Computed values

Hf3Ir2Au3 in P-62m, neutral point defect Hf_{Ir}, 24 atoms/cell | PBEsol (remark: doubtful) | density of states within about 0.4 eV of the Fermi energy 0.594 states/eV per atom
Pt2SSe2Te in Pm, point defect P_{Te} (site 2 of 2), site fraction 1/4 | rev-vdW-DF2 | density of states within about 0.4 eV of the Fermi energy 0.233 states/eV per atom
Fe3Co3Ni4 in P3m1, point defect Cu_{Ni} (next to 3 Fe and 9 Ni), 25% Cu-doped | HSEsol | density of states within about 0.4 eV of the Fermi energy 0.457 states/eV per atom | spin polarization near the Fermi level -54.28 % | total spin magnetic moment of the cell 16.21 μ_B | maximum spin magnetic moment on a single atom 3.077 μ_B
PtPd3Te8 in P-3m1 | TM | density of states within about 0.4 eV of the Fermi energy 0.471 states/eV per atom
Ca2Ag7Al3 in P2/m, neutral point defect Ag_{Al} (next to 7 Ag and 1 Al), 24 atoms/cell | PBEsol | density of states within about 0.4 eV of the Fermi energy 0.409 states/eV per atom
Ti2Nb3CN4 in P-6m2, neutral point defect v_{Nb} (site 2 of 2), 40 atoms/cell | r2SCAN | density of states within about 0.4 eV of the Fermi energy 0.422 states/eV per atom
Ca2Ag3Ga4Al in P-4m2, neutral point defect v_{Ag} (5-fold site), 30 atoms/cell | PBEsol | density of states within about 0.4 eV of the Fermi energy 0.443 states/eV per atom
CaCoRuP2 in F222 | r2SCAN | density of states within about 0.4 eV of the Fermi energy 0.411 states/eV per atom
CaMgAl4 in F-43m, neutral point defect v_{Al}, 48 atoms/cell | optB88-vdW | density of states within about 0.4 eV of the Fermi energy 0.531 states/eV per atom
In5AlAs3Sb3 in Amm2, neutral point defect Al_{Sb} (6-fold site), 24 atoms/cell | HSE06 | density of states within about 0.4 eV of the Fermi energy 0.329 states/eV per atom
HfW2Fe9 in R-3m | r2SCAN | density of states within about 0.4 eV of the Fermi energy 0.666 states/eV per atom | spin polarization near the Fermi level 7.59 % | maximum spin magnetic moment on a single atom 2.577 μ_B
RbUCuS3 in Cmcm, point defect Zn_{Cu}, site fraction 1/6 | PBEsol | density of states within about 0.4 eV of the Fermi energy 0.996 states/eV per atom | spin polarization near the Fermi level 97.13 % | total spin magnetic moment of the cell 13 μ_B | maximum spin magnetic moment on a single atom 1.890 μ_B
SrRuO3 in R-3c, neutral point defect v_{Ru}, 30 atoms/cell | PBEsol (remark: doubtful) | density of states within about 0.4 eV of the Fermi energy 0.527 states/eV per atom | spin polarization near the Fermi level 14.71 % | total spin magnetic moment of the cell 2.65 μ_B | maximum spin magnetic moment on a single atom 1.111 μ_B
ZrVSe4 in P21, neutral point defect Va_{V}, 24 atoms/cell | HSE06 | density of states within about 0.4 eV of the Fermi energy 0.272 states/eV per atom | spin polarization near the Fermi level 6.74 % | total spin magnetic moment of the cell 1.249 μ_B | maximum spin magnetic moment on a single atom 1.643 μ_B
Ta2Nb5 in I4/mmm | GAM | density of states within about 0.4 eV of the Fermi energy 1.401 states/eV per atom
Hf3AlP in Cmcm | WC | density of states within about 0.4 eV of the Fermi energy 0.648 states/eV per atom
La4GeP2 in Cmcm | r2SCAN | density of states within about 0.4 eV of the Fermi energy 0.653 states/eV per atom
Ta3NbP4 in Imm2, neutral P vacancy (next to 1 Nb and 5 Ta), 32-atom cell | r2SCAN | density of states within about 0.4 eV of the Fermi energy 0.268 states/eV per atom
La2Pt3NiSi4 in P-4m2, neutral point defect Pt_{La}, 30 atoms/cell | PBEsol | density of states within about 0.4 eV of the Fermi energy 0.497 states/eV per atom
HfAgZn14 in Amm2 | r2SCAN | density of states within about 0.4 eV of the Fermi energy 0.281 states/eV per atom
In3S4 in I41/amd, point defect Cr_{In} (6-fold site), site fraction 1/12 | PBEsol | density of states within about 0.4 eV of the Fermi energy 0.243 states/eV per atom | spin polarization near the Fermi level -18.55 % | total spin magnetic moment of the cell 2.525 μ_B | maximum spin magnetic moment on a single atom 2.386 μ_B
Y2HfZrN4 in P2/m, neutral Y vacancy (site 1 of 2), 64-atom cell | LDA (remark: doubtful) | density of states within about 0.4 eV of the Fermi energy 0.185 states/eV per atom
Hf4CuP in P4/mcc | HSE06 | density of states within about 0.4 eV of the Fermi energy 0.646 states/eV per atom
Mo3ReS4Se4 in Imm2, neutral point defect Re_{i}, 24 atoms/cell | rVV10 (remark: doubtful: the cells may differ in a second way, such as a distortion that only some of them made, so their differences needn't come from the stated change) | density of states within about 0.4 eV of the Fermi energy 0.224 states/eV per atom